We ran DFT-r2SCAN on La2Y2Rh3 in No. 199 and found that its K0 is 67 GPa.

We ran DFT-PBEsol on Ba4Nb25O40 in No. 10 (wavelength: 633, thickness: 10) and found that its lowest plasma energy Ep over electric-field directions is 1.46 eV, its intermediate-to-maximum principal plasma frequency ratio is 0.86, its reflectivity at 633 nm is 39 %, its quasi-static Q_LSPR (−ε1/ε2) at 633 nm is 0.00, its lightness L* is 69 and its a* value is -4.

When MgV2TeO7 in No. 2 is calculated with DFT-r2SCAN, the modulus of elasticity in shear is 41 GPa and the Young's modulus E is 105 GPa.

When YMgIn in No. 194 is calculated with DFT-r2SCAN, the atomic volume is 25.0 A^3/atom.

We ran DFT-r2SCAN on MgZr3O in No. 63 and found that its E_form is -1.13 eV atom⁻¹.

We ran strained cells' stresses (r2SCAN+rVV10) on BaSe2S in No. 4 (temperature: 600, bands: hse06, carriers: electrons, doping: 19) and found that its longitudinal elastic stiffness given to AMSET is 73 GPa.

When zircon-type TmVO4 (temperature: 300, grain: 20, mass of: Tm, mass: 60.4) is calculated with Boltzmann equation in r2SCAN, with Tm's mass set to 60.4, the κl,avg (300 K, BTE, r2SCAN, mass of one element modified) is 9.67 W/m-K, the largest principal value of the r2SCAN BTE lattice thermal conductivity tensor at 300 K with the mass of one element artificially altered is 12.24 W/m-K, the lattice thermal conductivity along the least conductive direction at 300 K (BTE, r2SCAN, one element's atomic mass modified) is 8.38 W/m-K, the r2SCAN-BTE phonon thermal conductivity anisotropy factor (highest/lowest direction) at 300 K after changing the atomic mass of one element is 1.46, the direction-averaged κL at 300 K without isotope scattering (r2SCAN phonon BTE, modified atomic mass for one element) is 9.68 W/m-K and the mean phonon Γ/ω at 300 K (r2SCAN BTE, atomic mass of one species altered) is 1.91 %.

When CuMg2GaSe4 in No. 82 (temperature: 600, bands: hse06, carriers: electrons, doping: 19) is calculated with AMSET without the carriers' screening of phonons (r2SCAN's bands fitted to HSE06's, with spin-orbit coupling), the n-type Seebeck coefficient S (10¹⁹ cm⁻³, 600 K, AMSET) is -180 μV K⁻¹, the AMSET power factor at 600 K and optimal electron doping is 4.4 μW/(cm K²), the peak n-type thermoelectric power factor S²σ at 600 K along the most favorable axis, from AMSET is 4.5 μW/(cm K²), the best-to-worst-axis S²σ ratio at 600 K from AMSET, at the electron concentration that maximizes the best-axis S²σ is 1.1 and the maximum n-type thermoelectric figure of merit at 600 K for an assumed κL is 0.22.